Calculated properties

Calculations on a film, in (100) orientation, of vanadium(IV) oxide (about 11 Å thick, with Se for the outermost O) with DFT (PBEsol) yield a DOS within ~0.2 eV of EF of 0.460 states/eV per atom, a spin polarization near EF of 82.89 % and a largest local spin magnetic moment μ_spin of 1.288 Bohr magnetons.
Calculations on orthorhombic VMnAlB2 (space group Amm2, orthorhombic) with DFT (PBE) yield a DOS within ~0.2 eV of EF of 0.600 states/eV per atom.
Calculations on WGeSi (space group C2/m) with DFT (r2SCAN) yield a DOS within ~0.2 eV of EF of 0.112 states/eV per atom.
Calculations on a (110) film of AgSc (about 7 Å thick) with DFT (PBEsol) yield a DOS within ~0.2 eV of EF of 1.221 states/eV per atom.
With DFT (PBEsol), we obtain for the (010) surface of TiW (space group Cmmm) (6.8 Å film) a DOS within ~0.2 eV of EF of 1.540 states/eV per atom.
With DFT (PBE), we obtain for a film, in (111) orientation, of AuGa2 (about 14 Å thick, with In for the outermost Ga) a DOS within ~0.2 eV of EF of 0.396 states/eV per atom.
With rev-vdW-DF2, we obtain for a sheet of VSe2 (space group P-3m1) (4 layers) (remark: not the ground state) a DOS within ~0.2 eV of EF of 0.740 states/eV per atom, a spin polarization near EF of 0.28 % and a largest local spin magnetic moment μ_spin of 0.268 Bohr magnetons.
With DFT (PBEsol), we obtain for the epsilon-Ag3Sn(100) surface (space group Pmmn, orthorhombic) (4.8 Å film) a DOS within ~0.2 eV of EF of 0.513 states/eV per atom.
Calculations on the rhombohedral elemental antimony(0001) surface (space group R-3m, rhombohedral) (11.0 Å film) with DFT (PBE) (remark: doubtful) yield a DOS within ~0.2 eV of EF of 0.062 states/eV per atom.
Calculations on tetragonal InAgTe2 (space group P-421m, tetragonal) with DFT (PBEsol) yield a DOS within ~0.2 eV of EF of 0.291 states/eV per atom.
With WC, we obtain for the MoAlB MAB phase(001) surface (space group Cmcm, orthorhombic) (4.6 Å film) a DOS within ~0.2 eV of EF of 0.675 states/eV per atom.
With revPBE, we obtain for a film, in (100) orientation, of nickel monosilicide (about 10 Å thick, with Al for the outermost Si) a DOS within ~0.2 eV of EF of 0.480 states/eV per atom.
With DFT (PBEsol), we obtain for a (10-10)-oriented surface of nickeline (nickel monoarsenide) (15.6 Å film) a DOS within ~0.2 eV of EF of 0.584 states/eV per atom.
With WC, we obtain for hexagonal ScCd3 (space group P63/mmc, hexagonal) a DOS within ~0.2 eV of EF of 0.607 states/eV per atom.
Calculations on the (100) surface of Au3Bi (space group Pmmn) (9.1 Å film) with DFT (PBEsol) yield a DOS within ~0.2 eV of EF of 0.373 states/eV per atom.
Calculations on the hexagonal ordered TiSi0.5Ge0.5(11-20) surface (space group P-6m2, hexagonal) (5.2 Å film) with DFT (PBEsol) yield a DOS within ~0.2 eV of EF of 0.918 states/eV per atom.
Calculations on orthorhombic Nb2CN (space group Imm2, orthorhombic) with optB86b-vdW yield a DOS within ~0.2 eV of EF of 0.529 states/eV per atom and a ⟨vF⟩ of 3.340 10⁵ m/s.
Calculations on the (100) surface of CoNiAl2 (space group P21) (13.7 Å film) with DFT (LDA) yield a DOS within ~0.2 eV of EF of 0.653 states/eV per atom.
Calculations on the tetragonal MnGaGe(100) surface (space group P4/nmm, tetragonal) (7.9 Å film) with DFT (PBE) yield a DOS within ~0.2 eV of EF of 0.524 states/eV per atom and a largest local spin magnetic moment μ_spin of 2.749 Bohr magnetons.
With DFT (PBEsol), we obtain for a film, in (100) orientation, of ordered NiGe0.5Si0.5 (about 9 Å thick) a DOS within ~0.2 eV of EF of 0.373 states/eV per atom.
With WC, we obtain for the (001) surface of WMo2 (space group Fmmm) (20.0 Å film) a DOS within ~0.2 eV of EF of 0.695 states/eV per atom.
Calculations on the orthorhombic NbNi3(100) surface (space group Pmmn, orthorhombic) (8.5 Å film) with DFT (r2SCAN) yield a DOS within ~0.2 eV of EF of 0.706 states/eV per atom.
With DFT (r2SCAN), we obtain for the (11-20) surface of MoRu (space group P-6m2) (6.9 Å film) a DOS within ~0.2 eV of EF of 1.136 states/eV per atom.
Calculations on the (100) surface of rutile MoO2 (space group P42/mnm) (11.7 Å film) with optB88-vdW yield a DOS within ~0.2 eV of EF of 0.593 states/eV per atom, a spin polarization near EF of -6.99 % and a largest local spin magnetic moment μ_spin of 1.643 Bohr magnetons.
Calculations on the (010) surface of PtNiGe2 (space group Pmc21) (17.9 Å film) with DFT (PBEsol) yield a DOS within ~0.2 eV of EF of 0.446 states/eV per atom.
Calculations on rhombohedral ordered Zr0.5Ti0.5N (space group R-3m, rhombohedral) with DFT (PBE) yield a DOS within ~0.2 eV of EF of 0.373 states/eV per atom.
With DFT (r2SCAN), we obtain for the trigonal Cd3S2Te(11-20) surface (space group P-3m1, trigonal) (6.0 Å film) a DOS within ~0.2 eV of EF of 0.360 states/eV per atom.
Calculations on the tetragonal Na3Sn(100) surface (space group I4/mmm, tetragonal) (7.2 Å film) with r2SCAN+SOC (remark: doubtful) yield a DOS within ~0.2 eV of EF of 0.358 states/eV per atom.
Calculations on the orthorhombic IrAgSi2(100) surface (space group Pmn21, orthorhombic) (7.1 Å film) with optB88-vdW yield a DOS within ~0.2 eV of EF of 0.269 states/eV per atom.
With DFT (PBE), we obtain for a film, in (001) orientation, of scandium monosulphide (about 8 Å thick, with Y for the outermost Sc) (remark: doubtful) a DOS within ~0.2 eV of EF of 0.298 states/eV per atom.
Calculations on the cubic lanthanum hexaboride(110) surface (space group Pm-3m, cubic) (14.7 Å film) with DFT (PBE) yield a DOS within ~0.2 eV of EF of 0.210 states/eV per atom.
With DFT (PBE), we obtain for orthorhombic HfTaNbC3 (space group Imm2, orthorhombic) a DOS within ~0.2 eV of EF of 0.292 states/eV per atom.